Computed values

Within MEAM (force field), FePd₇ (Fm3̄m) (remark: without LO-TO splitting) is found to have a highest-frequency Γ mode without LO–TO splitting of 204 cm^-1.

Within DFT (PBEsol), Ge2SnS3 (P-3m1) is found to have an incompressibility of 68 GPa.